Crystal & Space group & Case & Theory & Volume [Å³ per atom] \\
\hline
Cd7S5SeTe & R3m & - & r2SCAN meta-GGA & 27 \\
MnPtTe & R3m, no. 160 & -1% [1-100] uniaxial strain & r2SCAN meta-GGA & 21 \\